{"formula": "cubic titanium monoxide (TiO)", "sg": "F-43m, cubic", "measured": "TiO (phase not stated): formation enthalpy -542.7 kJ/mol (298.15 K)", "xc": "MACE-MPA-0 (machine-learned potential)", "ΔHf [eV/atom]": -2.48}
{"formula": "orthorhombic MgZr4N5", "sg": "Immm, orthorhombic", "xc": "HSE06", "ΔHf [eV/atom]": -1.71}
{"formula": "MgCd2Zn2O5", "sg": "C222", "xc": "TPSS", "remark": "doubtful: it includes the strain energy of another functional's geometry", "ΔHf [eV/atom]": -1.48}
{"formula": "monoclinic Cd3AlGa2Bi3Te3", "sg": "Cm, monoclinic", "case": "Cm-ordered, unlike-pair fraction 56%", "xc": "LDA", "remark": "doubtful: it includes the strain energy of another functional's geometry", "ΔHf [eV/atom]": -0.16}
{"formula": "tetragonal Ba2MnSeO6", "sg": "P4/mmm, tetragonal", "xc": "r²SCAN+rVV10", "remark": "not the ground state", "ΔHf [eV/atom]": -2.14}
{"formula": "tetragonal Mn7CuN2", "sg": "P4/mmm, tetragonal", "xc": "PBEsol", "remark": "doubtful: the cell isn't fully relaxed", "ΔHf [eV/atom]": -0.25}
{"formula": "orthorhombic Ba2Rh2Zn", "sg": "Immm, orthorhombic", "xc": "r²SCAN", "ΔHf [eV/atom]": -0.32}
{"formula": "cubic CaLaAuGa", "sg": "P-43m, cubic", "xc": "PET-OMat-S (machine-learned potential)", "ΔHf [eV/atom]": -0.64}
{"formula": "tetragonal WFePt6", "sg": "P4/mmm, tetragonal", "xc": "vdW-DF-cx", "remark": "doubtful: it includes the strain energy of another functional's geometry", "ΔHf [eV/atom]": -0.22}
{"formula": "Al4AsSb3", "sg": "I-42m", "xc": "HSE06", "ΔHf [eV/atom]": -0.36}
{"formula": "monoclinic Sr2MgHg3", "sg": "Cm, monoclinic", "xc": "PBEsol", "ΔHf [eV/atom]": -0.49}
{"formula": "monoclinic AuTlBr4", "sg": "C2/m, monoclinic", "xc": "HSE06", "remark": "doubtful: it includes the strain energy of another functional's geometry", "ΔHf [eV/atom]": -0.51}
{"formula": "cubic NaYCo4O8", "sg": "F-43m, cubic", "xc": "PBEsol", "ΔHf [eV/atom]": -1.59}
{"formula": "orthorhombic MgCd2ZnO4", "sg": "Pmm2, orthorhombic", "xc": "r²SCAN+rVV10", "remark": "doubtful: it includes the strain energy of another functional's geometry", "ΔHf [eV/atom]": -1.42}
{"formula": "rhombohedral IrCu5", "sg": "R32, rhombohedral", "xc": "optB88-vdW", "remark": "doubtful: it includes the strain energy of another functional's geometry", "ΔHf [eV/atom]": 0.08}
{"formula": "monoclinic Pt3Cu4Sn", "sg": "C2/m, monoclinic", "xc": "optPBE-vdW", "remark": "doubtful: it includes the strain energy of another functional's geometry", "ΔHf [eV/atom]": -0.17}
{"formula": "monoclinic BiCrCl6", "sg": "C2, monoclinic", "xc": "HSE06", "remark": "doubtful: it includes the strain energy of another functional's geometry", "ΔHf [eV/atom]": -1.21}
{"formula": "tetragonal Cs3NbO4", "sg": "I-42m, tetragonal", "xc": "HSE06", "ΔHf [eV/atom]": -2.23}
{"formula": "TaNb5W4Co2", "sg": "I4mm", "xc": "PET-OMat-S (machine-learned potential)", "ΔHf [eV/atom]": -0.02}
{"formula": "monoclinic hafnium sesquioxide (Hf2O3)", "sg": "C2/m, monoclinic", "xc": "SevenNet-0 (machine-learned potential)", "ΔHf [eV/atom]": -2.92}
{"formula": "tetragonal AuAg", "sg": "P4/nmm, tetragonal", "measured": "Ag0.5Au0.5 (alloy, Fm-3m): formation enthalpy -0.95 kcal/mol (solid solution)", "xc": "HSE06", "remark": "doubtful: it includes the strain energy of another functional's geometry", "ΔHf [eV/atom]": 0.01}
{"formula": "tetragonal Li8Zn", "sg": "I4/mmm, tetragonal", "xc": "PBEsol", "ΔHf [eV/atom]": -0.03}
{"formula": "cubic RhGe2", "sg": "Fm-3m, cubic", "xc": "AM05", "ΔHf [eV/atom]": -0.35}
{"formula": "tetragonal TaNiGe", "sg": "P4/nmm, tetragonal", "xc": "optB88-vdW", "ΔHf [eV/atom]": -0.31}